LC-ωPBE-D3(BJ)/SMD//B3LYP-D4 predicts that the aqueous oxidation of the Si-Si bond of SiHF-Si on an edge of a ten-atom cage cut from silicon and capped with H, as on a (100) face (a cluster model of silicon) by peracetic acid (3 further explicit waters, etchant at 1 mol/L, multistep oxidation) (remark: this method missed its lab check; in ωB97M-V/SMD it lies below a neighboring minimum, so is no barrier from that side) has a ΔG at 25 °C from the separated reactants to the first transition state (Si–O bond formation with hydrogen transfer) of 30.9 kJ mol⁻¹.
ωB97M-V/C-PCM//B3LYP-D4 gives the attack of H3PO4 in water that splits the In–O bond of the anionic indium silicate model cluster [In(OH)3–OSi(OH)3]⁻ (1 M etchant, 3 more waters treated explicitly, bond from the metal to the incoming group forms first) (remark: this method missed its lab check; no saddle was found, so a constrained structure stands in for it; includes the metal's uptake of water; the metal may hold too few waters; forms with a further bridge, which can be much lower, were left out) a first transition-state free energy referenced to the reactants at infinite separation (indium–oxygen bond formation, 25 °C) of -26.4 kJ mol⁻¹.
ωB97M-V/SMD//B3LYP-D4 predicts that the aqueous cleavage of the Si-N bond of Si(SiH3)(NH2)2-NHSiH3 (a cluster model of silicon-rich nitride) by HF with H3O⁺ (extra explicit H2O: 3, etchant: 1 mol/L, preassociated, mechanism: associative) (remark: this method missed its lab check; in ωB97M-V/SMD it lies below a neighboring minimum, so is no barrier from that side) has a first transition-state free energy referenced to the reactants at infinite separation (silicon–fluorine bond formation, 25 °C) of -22.7 kJ mol⁻¹ and a ΔG(separated reactants → H-transfer TS3) at 25 °C of -70.1 kJ mol⁻¹.
r2SCAN-D4/SMD//B3LYP-D4 predicts that Si-Si oxidation in the Si(OH)3-SiH3 silicon cluster model by H2O2(aq) (stepwise oxidative pathway, 1 M etchant, 4 added explicit waters) (remark: this method missed its lab check; in ωB97M-V/SMD it lies below a neighboring minimum, so is no barrier from that side) has a ΔG at 25 °C from the separated reactants to the first transition state (Si–O bond formation with hydrogen transfer) of 53.8 kJ mol⁻¹.
LC-ωPBE-D3(BJ)/SMD//B3LYP-D4 predicts that aqueous Ge-Sn scission with OH⁻ as the etching species (GeF3-SnH3 cluster for GeSn) (with 3 extra explicit water molecules and 1 M etchant, via an associative route) (remark: this method missed its lab check; no saddle was found, so a constrained structure stands in for it) has a ΔG at 25 °C from the separated reactants to the first transition state (Ge–O bond formation with hydrogen transfer) of 41.3 kJ mol⁻¹.
ωB97M-V/SMD//B3LYP-D4 predicts that aqueous-phase rupture of the Si–Ge linkage in SiH2(GeH3)-GeH3, a cluster mimicking SiGe, by OH⁻ in the presence of N(CH3)4⁺ (extra explicit H2O: 3, etchant: 1 mol/L, preassociated, mechanism: associative) (remark: this method missed its lab check; a structure keeps a stray imaginary mode; the vibrations don't confirm a saddle) has a first transition-state free energy referenced to the reactants at infinite separation (silicon–oxygen bond formation, 25 °C) of 46.9 kJ mol⁻¹.
ωB97M-V/C-PCM//B3LYP-D4 gives the aqueous cleavage of the Si-O bond of Si(OH)3-OSi(OH)F2 (a cluster model of SiO2) by water (helped by H3PO4) (3 further explicit waters, etchant at 1 mol/L, associative path) (remark: this method missed its lab check; in ωB97M-V/SMD it lies below a neighboring minimum, so is no barrier from that side) a first transition-state free energy referenced to the reactants at infinite separation (silicon–oxygen bond formation, 25 °C) of 38.0 kJ mol⁻¹, a ΔG(separated reactants → TS2) at 25 °C (H transfer) of 74.8 kJ mol⁻¹ and a Gibbs free energy change from the isolated reactants to the third transition state (coupled Si-O cleavage and H transfer) at 25 °C of 66.2 kJ mol⁻¹.
ωB97M-V/SMD//B3LYP-D4 gives hydrolysis of the Si–O bond in the SiO2 cluster model SiF3-OSi(OH)F2 by H2O in aqueous solution (in neat water with 3 additional explicit waters, associative route) (remark: this method missed its lab check; no saddle was found, so a constrained structure stands in for it; in ωB97M-V/SMD it lies below a neighboring minimum, so is no barrier from that side) a first transition-state free energy referenced to the reactants at infinite separation (silicon–oxygen bond formation, 25 °C) of 12.2 kJ mol⁻¹.
ωB97M-V/SMD//B3LYP-D4 predicts that aqueous Si-Ge scission with HF2⁻ as the etching species (Si(GeH3)2F-GeH3 cluster for SiGe) (with 3 extra explicit water molecules and 1 M etchant, via an associative route) (remark: this method missed its lab check; no saddle was found, so a constrained structure stands in for it) has a first transition-state free energy referenced to the reactants at infinite separation (silicon–fluorine bond formation, 25 °C) of 40.3 kJ mol⁻¹, a G(TS2) − G(separated reactants) for the Si–Ge bond-breaking step at 25 °C of 55.0 kJ mol⁻¹ and a free-energy change from the separated reactants to the third transition state at 25 °C (formation of the Si-F bond and transfer of 2 H) of 50.2 kJ mol⁻¹.
LC-ωPBE-D3(BJ)/SMD//B3LYP-D4 predicts that the aqueous cleavage of the Ge-Si bond of Ge(SiH3)(OH)2-SiH3 (a cluster model of SiGe) by NH3 (3 further explicit waters, etchant at 1 mol/L, direct path with no adduct) (remark: this method missed its lab check; no saddle was found, so a constrained structure stands in for it) has a Gibbs free energy of the first transition state (Ge-N bond formation and Ge-Si bond cleavage) relative to the separated reactants at 25 °C of 151.6 kJ mol⁻¹.
ωB97M-V/C-PCM//B3LYP-D4 predicts that the Ge–H cleavage reaction of GeH3-H with OH⁻ in water (with 3 extra explicit water molecules and 1 M etchant, via an associative route) (remark: this method missed its lab check; in ωB97M-V/SMD it lies below a neighboring minimum, so is no barrier from that side) has a first transition-state free energy referenced to the reactants at infinite separation (germanium–oxygen bond formation, 25 °C) of 113.8 kJ mol⁻¹.
ωB97M-V/SMD//B3LYP-D4 predicts that the aqueous oxidation of the Si-Si bond of Si(OSiH3)(SiH3)2-SiH3 (a cluster model of silicon under its native oxide) by HO2⁻ (stepwise oxidative pathway, 1 M etchant, 3 added explicit waters) (remark: this method missed its lab check; in ωB97M-V/SMD it lies below a neighboring minimum, so is no barrier from that side) has a first transition-state free energy referenced to the reactants at infinite separation (silicon–oxygen bond formation, 25 °C) of 15.1 kJ mol⁻¹.
ωB97M-V/SMD//B3LYP-D4 gives the aqueous cleavage of the Si-H bond of Si(OSiH3)(SiH3)2-H (a cluster model of silicon's native oxide) by water (in neat water with 3 additional explicit waters, associative route) (remark: this method missed its lab check; in ωB97M-V/SMD it lies below a neighboring minimum, so is no barrier from that side) a Gibbs free energy of the first transition state (Si-O bond formation and 2 H transfers) relative to the separated reactants at 25 °C of 91.3 kJ mol⁻¹.
ωB97M-V/SMD//B3LYP-D4 gives aqueous W-O scission with H2PO4⁻ as the etching species (WO2(OH)-OWO2OH cluster for WO3) (1 M etchant, 3 more waters treated explicitly, bond from the metal to the incoming group forms first) (remark: this method missed its lab check; in ωB97M-V/SMD it lies below a neighboring minimum, so is no barrier from that side; includes the metal's uptake of water; the metal may hold too few waters; forms with a further bridge, which can be much lower, were left out) a ΔG at 25 °C from the separated reactants to the first transition state (W–O bond formation with hydrogen transfer) of -26.9 kJ mol⁻¹.
LC-ωPBE-D3(BJ)/SMD//B3LYP-D4 predicts that peracetic acid oxidation of the Ge–Ge bond of the Ge model cluster GeH(GeH3)F–GeH3 in water (stepwise oxidative pathway, 1 M etchant, 3 added explicit waters) (remark: this method missed its lab check; in ωB97M-V/SMD it lies below a neighboring minimum, so is no barrier from that side) has a Gibbs free energy of the first transition state (Ge-O bond formation and 2 H transfers) relative to the separated reactants at 25 °C of 57.6 kJ mol⁻¹.
r2SCAN-D4/SMD//B3LYP-D4 predicts that the aqueous cleavage of the Si-O bond of SiF3-OPO(OH)2 (a cluster model of phosphosilicate glass) by F⁻ (with 3 extra explicit water molecules and 1 M etchant, via an associative route) (remark: this method missed its lab check; no saddle was found, so a constrained structure stands in for it) has a first transition-state free energy referenced to the reactants at infinite separation (silicon–oxygen bond formation, 25 °C) of -31.7 kJ mol⁻¹.
LC-ωPBE-D3(BJ)/SMD//B3LYP-D4 predicts that the aqueous cleavage of the Si-O bond of SiF2-O in the ring SiF2O(SiH2O)2 (a cluster model of strained SiO2) by H3PO4 (3 further explicit waters, etchant at 1 mol/L, associative path) (remark: this method missed its lab check; in ωB97M-V/SMD it lies below a neighboring minimum, so is no barrier from that side) has a first transition-state free energy referenced to the reactants at infinite separation (silicon–oxygen bond formation, 25 °C) of 31.2 kJ mol⁻¹.
r2SCAN-D4/SMD//B3LYP-D4 gives the aqueous cleavage of the Hf-O bond of Hf(OH)3-OHf(OH)3 (a cluster model of HfO2) by HF2⁻ (no further explicit waters, etchant at 1 mol/L, a path on which the metal first binds the new group) (remark: this method missed its lab check; in ωB97M-V/SMD it lies below a neighboring minimum, so is no barrier from that side; includes the metal's uptake of water; the metal may hold too few waters; with so few waters the separated reactants lie too high, so the etchant seems too reactive; forms with a further bridge, which can be much lower, were left out) a ΔG at 25 °C from the separated reactants to the first transition state (Hf–F bond formation with hydrogen transfer) of -5.0 kJ mol⁻¹.
r2SCAN-D4/SMD//B3LYP-D4 gives the aqueous oxidation of the Si-H bond of Si(OSiH3)2(SiH3)-H (a cluster model of silicon's native oxide) by H2O2 (stepwise oxidative pathway, 1 M etchant, 3 added explicit waters) (remark: this method missed its lab check; in ωB97M-V/SMD it lies below a neighboring minimum, so is no barrier from that side) a ΔG at 25 °C from the separated reactants to the first transition state (Si–O bond formation with hydrogen transfer) of 49.6 kJ mol⁻¹.
ωB97M-V/C-PCM//B3LYP-D4 gives the aqueous cleavage of the Si-C bond of SiF3-CH3 (a cluster model of a low-k organosilicate) by water (helped by ethylenediamine) (3 further explicit waters, etchant at 1 mol/L, associative path) (remark: this method missed its lab check; in ωB97M-V/SMD it lies below a neighboring minimum, so is no barrier from that side) a ΔG at 25 °C from the separated reactants to the first transition state (Si–O bond formation with hydrogen transfer) of 30.5 kJ mol⁻¹.
ωB97M-V/C-PCM//B3LYP-D4 predicts that HF2⁻-induced splitting of the Si–O bond in the borosilicate glass model SiF3-OB(OH)2 under aqueous conditions (with 3 extra explicit water molecules and 1 M etchant, via an associative route) (remark: this method missed its lab check; no saddle was found, so a constrained structure stands in for it) has a first transition-state free energy referenced to the reactants at infinite separation (silicon–fluorine bond formation, 25 °C) of 19.3 kJ mol⁻¹.
ωB97M-V/C-PCM//B3LYP-D4 predicts that Ga–P bond oxidation in Ga(OH)2(H2O)-PH2 (GaP cluster model) by aqueous H2O2 (stepwise oxidative pathway, 1 M etchant, 3 added explicit waters) (remark: this method missed its lab check; probably too high, as this functional overestimates saddles with a long O-O bond; includes the metal's uptake of water; the metal may hold too few waters) has a Gibbs energy of the first transition state relative to the separated reactants (P-O forms, O-O breaks and 2 H transfers, 25 °C) of 106.6 kJ/mol.
LC-ωPBE-D3(BJ)/SMD//B3LYP-D4 gives the aqueous cleavage of the Si-Si bond of Si(OSiH3)2(SiH3)-SiH3 (a cluster model of silicon under its native oxide) by F⁻ (3 further explicit waters, etchant at 1 mol/L, associative path) (remark: this method missed its lab check; no saddle was found, so a constrained structure stands in for it) a first transition-state free energy referenced to the reactants at infinite separation (silicon–fluorine bond formation, 25 °C) of 74.3 kJ mol⁻¹.
ωB97M-V/C-PCM//B3LYP-D4 predicts that the aqueous-phase reaction of F⁻ with SiH3–OSiH3 (HSQ cluster model) that breaks the Si–O bond (with 3 extra explicit water molecules and 1 M etchant, via an associative route) (remark: this method missed its lab check; no saddle was found, so a constrained structure stands in for it) has a first transition-state free energy referenced to the reactants at infinite separation (silicon–fluorine bond formation, 25 °C) of 60.1 kJ mol⁻¹ and a G(TS2) − G(separated reactants) for the Si–O bond-breaking step at 25 °C of 67.0 kJ mol⁻¹.
ωB97M-V/SMD//B3LYP-D4 gives Ge-Ge scission by H2O(l) (Ge model cluster: Ge(OH)3-GeH3) (in neat water with 3 additional explicit waters, associative route) (remark: this method missed its lab check; in ωB97M-V/SMD it lies below a neighboring minimum, so is no barrier from that side) a Gibbs free energy of the first transition state (Ge-O bond formation and 2 H transfers) relative to the separated reactants at 25 °C of 85.3 kJ mol⁻¹.
DLPNO-CCSD(T)/CBS//B3LYP-D4 plus ωB97M-V/SMD solvation gives the aqueous cleavage of the Si-N bond of Si(OH)3-NHBH2 (a cluster model of SiBN) by water (3 further explicit waters, in pure water, associative path) (remark: this method missed its lab check; in ωB97M-V/SMD it lies below a neighboring minimum, so is no barrier from that side) a Gibbs free energy of the first transition state (Si-O bond formation and 2 H transfers) relative to the separated reactants at 25 °C of 103.3 kJ mol⁻¹.
LC-ωPBE-D3(BJ)/SMD//B3LYP-D4 gives the aqueous oxidation of the Si-H bond of Si(OSiH3)3-H (a cluster model of silicon's native oxide) by peracetic acid with HF (3 further explicit waters, etchant at 1 mol/L, its parts already together, multistep oxidation) (remark: this method missed its lab check; in ωB97M-V/SMD it lies below a neighboring minimum, so is no barrier from that side) a ΔG at 25 °C from the separated reactants to the first transition state (Si–O bond formation with hydrogen transfer) of 73.1 kJ mol⁻¹.
r2SCAN-D4/SMD//B3LYP-D4 gives Si-O bond breaking by H3PO4 (aqueous, SiO_xN_y cluster model Si(NHSiH3)(OSiH3)(OH)-OSiH3) (with 3 extra explicit water molecules and 1 M etchant, via an associative route) (remark: this method missed its lab check; no saddle was found, so a constrained structure stands in for it) a first transition-state free energy referenced to the reactants at infinite separation (silicon–oxygen bond formation, 25 °C) of 48.3 kJ mol⁻¹.
r2SCAN-D4/SMD//B3LYP-D4 gives the aqueous cleavage of the B-O bond of B(OH)2-OSi(OH)3 (a cluster model of borosilicate glass) by H2O2 (keeping its O-O bond) (with 3 extra explicit water molecules and 1 M etchant, via an associative route) (remark: this method missed its lab check; in ωB97M-V/SMD it lies below a neighboring minimum, so is no barrier from that side) a ΔG at 25 °C from the separated reactants to the first transition state (B–O bond formation with hydrogen transfer) of 31.3 kJ mol⁻¹.
r2SCAN-D4/SMD//B3LYP-D4 gives the aqueous cleavage of the Ge-Ge bond of GeH2(GeH3)-GeH3 (a cluster model of germanium) by water (helped by NH3) (3 further explicit waters, etchant at 1 mol/L, direct path with no adduct) (remark: this method missed its lab check; no saddle was found, so a constrained structure stands in for it) a ΔG‡ relative to separated reactants at 25 °C (TS1: Ge–O forming, Ge–Ge breaking, H transfer) of 129.1 kJ mol⁻¹.
PBE0-D3(BJ)/SMD//B3LYP-D4 predicts that the reaction of the F⁻ anion with SiF3–OSiF3 (model compound for SiO2) that cleaves the Si–O linkage in water (with 3 extra explicit water molecules and 1 M etchant, via an associative route) (remark: this method missed its lab check; no saddle was found, so a constrained structure stands in for it) has a first transition-state free energy referenced to the reactants at infinite separation (silicon–fluorine bond formation, 25 °C) of 34.7 kJ mol⁻¹.
PBE0-D3(BJ)/SMD//B3LYP-D4 gives the aqueous oxidation of the Si-P bond of SiH2(OH)-PH2 (a cluster model of phosphorus-doped silicon) by H2O2 (stepwise oxidative pathway, 1 M etchant, 3 added explicit waters) (remark: this method missed its lab check; in ωB97M-V/SMD it lies below a neighboring minimum, so is no barrier from that side) a ΔG at 25 °C from the separated reactants to the first transition state (Si–O bond formation with hydrogen transfer) of 67.5 kJ mol⁻¹.